compound & system & method & TS bond length of the new H-C bond [Å] & TS bond length of the new Zn-O bond [Å] & TS bond length of the scissile O-H bond [Å] & TS bond length of the scissile Zn-C bond [Å] & lower bound on the magnitude of the unstable-mode frequency at the transition state [1/cm] \\
\hline
(101) surface of α-cristobalite SiO$_{2}$ with 4.9 Q³ silanols per nm² & reaction Ge-O-H* + ZnEt2 → Ge-O-ZnEt* + C2H6 (next cycle's ligand exchange; following O-H* + GeCl4 → O-GeCl3* + HCl and then O-GeCl3* + H2O → O-GeCl2(OH)* + HCl and then O-GeCl2(OH)* + H2O → O-GeCl(OH)2* + HCl and then O-GeCl(OH)2* + H2O → O-Ge(OH)3* + HCl; the grafted Ge is bonded to one O of the surface), 1.63 nm² supercell & r2SCAN+rVV10 & 1.44 & 2.20 & 1.23 & 2.11 & 1062 \\